Simulation summary

Formula; Symmetry; System; Theory; Remark; Result
additional B atom in a-Ti₄₂Si₈N₅₀; -; avg. over cells, w/o tunneling; r2SCAN + harmonic transition-state theory; "not checked against measurements; a most stable site has a host atom moved to another place, and a lower one may have been missed; mostly host atoms move at a saddle, so the prefactor is poor; the glass itself settled at a site, which makes this unsure; a cell of the glass isn't fully settled; the settled glass's own saddles weren't calculated, which makes the barrier unsure; an unconverged hop may be higher; for H in metallic glasses such barriers are mostly above the measured ones; a learned potential made the glass; may be off by several orders of magnitude"; "common logarithm of the diffusion coefficient D (m² s⁻¹) at 25 °C -60.0; common logarithm of the diffusion coefficient D (m² s⁻¹) at 100 °C -49.3; common logarithm of the diffusion coefficient D (m² s⁻¹) at 400 °C -30.3"
NbSi₂; P6₂22; interstitial B diffusion, along [001], the slowest diffusion direction; r2SCAN+rVV10 + harmonic transition-state theory on rescaled r2SCAN geometries and vibrations; not checked against measurements; "log₁₀[D(100 °C)/(m² s⁻¹)] -39.6; log₁₀[D(400 °C)/(m² s⁻¹)] -24.5; log₁₀[D(800 °C)/(m² s⁻¹)] -17.6; effective activation energy of diffusivity, −kB d(ln D)/d(1/T), at 400 °C 2.50 eV; common logarithm of the diffusion frequency factor D₀ in m²/s at 400 °C -5.8"
TiSi₂; Fddd; interstitial P diffusion, along [100], the direction of fastest diffusion (a ≤ b ≤ c), at the energy minimum P displaces one Si atom and sits on its lattice site; PBEsol + harmonic transition-state theory on rescaled r2SCAN geometries and vibrations; "not checked against measurements; the lowest interstitial has a host atom off its site, which may take a high barrier to reach; in the undisturbed crystal it would dissolve less, bind to vacancies more strongly and perhaps move faster; one saddle of the network is mostly a move of host atoms, with an assumed prefactor; an unconverged hop may be higher; most of the impurity would be trapped at vacancies, so a measured diffusivity would be lower"; "log₁₀[D(100 °C)/(m² s⁻¹)] -12.9; log₁₀[D(400 °C)/(m² s⁻¹)] -10.7; log₁₀[D(800 °C)/(m² s⁻¹)] -9.9; effective activation energy of diffusivity, −kB d(ln D)/d(1/T), at 400 °C 0.34 eV"
RuO₂; P4₂/mnm; interstitial N diffusion, in its equilibrium configuration N kicks out a host O atom and occupies its site; r2SCAN + harmonic transition-state theory; "not checked against measurements; run without spin, though r2SCAN would give the crystal moments; most of the impurity would be trapped at vacancies, so a measured diffusivity would be lower"; "log₁₀[D(100 °C)/(m² s⁻¹)] -24.9; log₁₀[D(400 °C)/(m² s⁻¹)] -16.7; log₁₀[D(800 °C)/(m² s⁻¹)] -12.9; effective activation energy of diffusivity, −kB d(ln D)/d(1/T), at 400 °C 1.37 eV; common logarithm of the diffusion frequency factor D₀ in m²/s at 400 °C -6.5"
ZrB₂; P6/mmm; interstitial F diffusion, fast-diffusion direction, parallel to the (001) plane; PBEsol + harmonic transition-state theory on rescaled r2SCAN geometries and vibrations; "not checked against measurements; most of the impurity would be trapped at vacancies, so a measured diffusivity would be lower"; "log₁₀[D(100 °C)/(m² s⁻¹)] -23.2; log₁₀[D(400 °C)/(m² s⁻¹)] -15.8; log₁₀[D(800 °C)/(m² s⁻¹)] -12.3; effective activation energy of diffusivity, −kB d(ln D)/d(1/T), at 400 °C 1.24 eV; common logarithm of the diffusion frequency factor D₀ in m²/s at 400 °C -6.5"
ZrSi2; Cmcm; F migration by the interstitial mechanism, in the fastest direction, along [100]; RPBE + harmonic transition-state theory on rescaled r2SCAN geometries and vibrations; "not checked against measurements; most of the impurity would be trapped at vacancies, so a measured diffusivity would be lower"; "log₁₀[D(100 °C)/(m² s⁻¹)] -12.5; log₁₀[D(400 °C)/(m² s⁻¹)] -9.6; log₁₀[D(800 °C)/(m² s⁻¹)] -8.3; effective activation energy of diffusivity, −kB d(ln D)/d(1/T), at 400 °C 0.48 eV; common logarithm of the diffusion frequency factor D₀ in m²/s at 400 °C -6.0"
TiSi; Pnma; interstitial He diffusion, along [001], the slowest diffusion direction; RPBE + harmonic transition-state theory on rescaled r2SCAN geometries and vibrations; not checked against measurements; "log₁₀[D(100 °C)/(m² s⁻¹)] -18.7; log₁₀[D(400 °C)/(m² s⁻¹)] -13.3; log₁₀[D(800 °C)/(m² s⁻¹)] -10.8; effective activation energy of diffusivity, −kB d(ln D)/d(1/T), at 400 °C 0.89 eV; common logarithm of the diffusion frequency factor D₀ in m²/s at 400 °C -6.6"
WSi₂; I4/mmm; interstitial Cl diffusion, along [001], the slowest diffusion direction; RPBE + harmonic transition-state theory on rescaled r2SCAN geometries and vibrations; "not checked against measurements; most of the impurity would be trapped at vacancies, so a measured diffusivity would be lower"; "log₁₀[D(100 °C)/(m² s⁻¹)] -30.0; log₁₀[D(400 °C)/(m² s⁻¹)] -19.0; log₁₀[D(800 °C)/(m² s⁻¹)] -13.9; effective activation energy of diffusivity, −kB d(ln D)/d(1/T), at 400 °C 1.83 eV; common logarithm of the diffusion frequency factor D₀ in m²/s at 400 °C -5.3"
WN; Pm-3m; interstitial B diffusion; r2SCAN+rVV10 + harmonic transition-state theory on rescaled r2SCAN geometries and vibrations; "not checked against measurements; a lower path may have been missed"; "log₁₀[D(100 °C)/(m² s⁻¹)] -80.0; log₁₀[D(400 °C)/(m² s⁻¹)] -46.5; log₁₀[D(800 °C)/(m² s⁻¹)] -30.9; effective activation energy of diffusivity, −kB d(ln D)/d(1/T), at 400 °C 5.57 eV; common logarithm of the diffusion frequency factor D₀ in m²/s at 400 °C -4.8"
Ni3Al; Pm-3m; Cl migration by the interstitial mechanism; RPBE + harmonic transition-state theory on rescaled r2SCAN geometries and vibrations; "not checked against measurements; run without spin, though r2SCAN would give the crystal moments; the small cell strains the interstitial, raising its energy; the small cell strains the saddle, raising its energy; most of the impurity would be trapped at vacancies, so a measured diffusivity would be lower"; "log₁₀[D(100 °C)/(m² s⁻¹)] -19.5; log₁₀[D(400 °C)/(m² s⁻¹)] -13.7; log₁₀[D(800 °C)/(m² s⁻¹)] -10.9; common logarithm of the diffusion frequency factor D₀ in m²/s at 400 °C -6.4"
additional H atom in a-Ru₈₀P₂₀; -; avg. over cells, w/o tunneling; RPBE + harmonic transition-state theory on rescaled r2SCAN geometries and vibrations; "the same calculation in r2SCAN missed its lab check on diffusion barriers; for H in metallic glasses such barriers are mostly above the measured ones; a learned potential made the glass; may be off by several orders of magnitude"; "common logarithm of the diffusion coefficient D (m² s⁻¹) at 25 °C -17.4; common logarithm of the diffusion coefficient D (m² s⁻¹) at 100 °C -15.2; common logarithm of the diffusion coefficient D (m² s⁻¹) at 400 °C -11.4"
TaSi2; P6222; O migration by the interstitial mechanism, in the fastest direction, within the (001) plane; PBEsol + harmonic transition-state theory on rescaled r2SCAN geometries and vibrations; "not checked against measurements; reaching this path from the most stable site may cost more"; "log₁₀[D(100 °C)/(m² s⁻¹)] -13.2; log₁₀[D(400 °C)/(m² s⁻¹)] -10.2; log₁₀[D(800 °C)/(m² s⁻¹)] -8.9; effective activation energy of diffusivity, −kB d(ln D)/d(1/T), at 400 °C 0.49 eV; common logarithm of the diffusion frequency factor D₀ in m²/s at 400 °C -6.6"